Computed values

Q: What does PBEsol give for cubic potassium hexachlorotellurate(IV)?
A: The theoretical density is 2.715 g/cm³, the mean nearest-neighbour distance is 2.762 Å, the unit-cell edge length a is 10.08 Å and the average distance from the K site to its 12 nearest neighbors is 3.564 Å.
Experiment gives it a = 10.16 Å (K2PtCl6 type (J1_1)). Experiment gives K2TeCl6 (phase not stated) a density of 2.645 g/cm³.

Q: What does PBEsol give for RuNi3Cu4 in P-4m2?
A: The theoretical density is 9.757 g/cm³, the mean nearest-neighbour distance is 2.484 Å, the unit-cell edge length a is 3.596 Å, the unit-cell parameter c is 6.992 Å and the average distance from the Ru site to its 12 nearest neighbors is 2.540 Å.

Q: What does r2SCAN give for vanadium molybdenum niobium selenide (VMo2NbSe8) in P2/m, no. 10?
A: The theoretical density is 6.642 g/cm³, the mean nearest-neighbour distance is 2.508 Å, the unit-cell edge length a is 6.360 Å, the length of lattice vector b is 3.375 Å, the unit-cell parameter c is 11.27 Å and the interaxial angle β in the conventional cell is 90.54 °.

Q: What does r2SCAN give for Hf4NbCN4 in R3m, no. 160?
A: The theoretical density is 12.60 g/cm³, the mean nearest-neighbour distance is 2.246 Å, the unit-cell edge length a is 3.196 Å, the unit-cell parameter c is 39.10 Å and the average distance from the Hf site to its 6 nearest neighbors is 2.259 Å.

Q: What does PBEsol give for sodium thallium zinc phosphide (NaTlZn2P2) in P-3m1, no. 164?
A: The theoretical density is 5.440 g/cm³, the mean nearest-neighbour distance is 2.623 Å, the unit-cell edge length a is 3.997 Å, the unit-cell parameter c is 9.267 Å and the average distance from the Na site to its 18 nearest neighbors is 3.444 Å.

Task: estimate the r2SCAN result for tungsten aluminum oxide (WAlO4) in Immm, no. 71.
Answer: theoretical density 7.471 g/cm³
In the lab, WAlO4 (C2/m) shows a density of 7.69 g/cm³ (single crystal).

Task: estimate the r2SCAN result for MnFeCo2Ni4 intermetallic in Pmm2, no. 25.
Answer: theoretical density 8.648 g/cm³, mean nearest-neighbour distance 2.475 Å, unit-cell edge length a 3.460 Å, length of lattice vector b 3.576 Å, unit-cell parameter c 7.192 Å and average distance from the Co site to its 12 nearest neighbors 2.504 Å

Q: What does r2SCAN give for TaW2Mo3Co7 intermetallic in R3m, no. 160?
A: The theoretical density is 12.29 g/cm³, the mean nearest-neighbour distance is 2.488 Å, the unit-cell edge length a is 4.757 Å, the unit-cell parameter c is 25.84 Å and the average distance from the Ta site to its 14 nearest neighbors is 2.805 Å.

Q: What does PBEsol give for LaCuP in P63/mmc?
A: The theoretical density is 6.682 g/cm³, the mean nearest-neighbour distance is 2.576 Å, the unit-cell edge length a is 3.991 Å, the unit-cell parameter c is 8.409 Å and the average distance from the Cu site to its 3 nearest neighbors is 2.304 Å.

Q: What does r2SCAN give for Sc6Ru3Au2 intermetallic in Immm, no. 71?
A: The theoretical density is 7.901 g/cm³, the mean nearest-neighbour distance is 2.784 Å, the unit-cell edge length a is 4.605 Å, the length of lattice vector b is 6.427 Å, the unit-cell parameter c is 13.73 Å and the average distance from the Au site to its 14 nearest neighbors is 3.005 Å.

Q: What does PBEsol give for Au2Sb3 in P63/mmc?
A: The theoretical density is 10.27 g/cm³, the mean nearest-neighbour distance is 2.851 Å, the unit-cell edge length a is 4.642 Å, the unit-cell parameter c is 13.15 Å and the average distance from the Sb site to its first coordination shell is 2.917 Å.

Q: What does r2SCAN give for Rh2SiAs in Pmc2_1, no. 26?
A: The theoretical density is 8.714 g/cm³, the mean nearest-neighbour distance is 2.406 Å, the unit-cell edge length a is 3.514 Å, the length of lattice vector b is 6.101 Å, the unit-cell parameter c is 5.489 Å and the average distance from the Si site to its 6 nearest neighbors is 2.487 Å.